V2C (vanadium carbide) [P-3m1] by r2SCAN -> magnetic moment 0.0 μB per atom
intermetallic PrHg6 [P4/mmm] by r2SCAN (remark: 4f moments left out) -> magnetic moment 0.0 μB per atom
Be2B3N7 [P-62m] by r2SCAN+rVV10 -> magnetic moment 0.0 μB per atom
NiGe2SiO7 [P1] by r2SCAN+U (remark: the magnetic order is undecided) -> magnetic moment 0.0 μB per atom
Sm3Pd8Sb4 [Fm-3m] by r2SCAN (remark: 4f moments left out) -> magnetic moment 0.0 μB per atom
ordered K2AgIn0.25Al0.75As2 [P-42m] by r2SCAN+rVV10 -> magnetic moment 0.0 μB per atom
GaAl3 [P63/mmc] by r2SCAN -> magnetic moment 0.0 μB per atom
MoO2F [P4/mmm] by r2SCAN+rVV10 -> magnetic moment 0.0 μB per atom
intermetallic Os2Ir3Ga2Al7 [P-4n2] by r2SCAN -> magnetic moment 0.0 μB per atom
SrHg3Ti4O12 [C2/m] by r2SCAN -> magnetic moment 0.0 μB per atom
mitrofanovite Pt3Te4 [R-3m] by vdW-DF-cx -> magnetic moment 0.0 μB per atom
Zr2N (zirconium nitride) [R-3m] by rev-vdW-DF2 -> magnetic moment 0.0 μB per atom
Cs4OCl2 [Cmmm] by r2SCAN+rVV10 -> magnetic moment 0.0 μB per atom
CuGeO3 [R-3] by r2SCAN+U -> magnetic moment 0.0 μB per atom
Sc3HfN3 (scandium hafnium nitride) [I-43m] by r2SCAN -> magnetic moment 0.0 μB per atom
Co2Mn10S7 (cobalt manganese sulfide) [P-4m2] by r2SCAN -> magnetic moment 0.0 μB per atom
PtSnS4 (platinum tin sulfide) [P2/c] by r2SCAN+rVV10 -> magnetic moment 0.0 μB per atom
Bi4WMoO12 [P21] by r2SCAN -> magnetic moment 0.0 μB per atom
LiMgV4N6 (lithium magnesium vanadium nitride) [P6_322] by r2SCAN -> magnetic moment 0.0 μB per atom
CaAlTiN3 (calcium aluminum titanium nitride) [P2_1] by HSE06 -> magnetic moment 0.0 μB per atom
Pd3Cu12Si4 (palladium copper silicide) [I-43d] by r2SCAN -> magnetic moment 0.0 μB per atom
ordered Ta0.5Nb0.5Co3 [Fm-3m] by r2SCAN -> magnetic moment 0.5 μB per atom
AlSiAs [Pmn21] by r2SCAN -> magnetic moment 0.0 μB per atom
LiBiS2 (lithium bismuth sulfide) [Cmcm] by HSEsol -> magnetic moment 0.0 μB per atom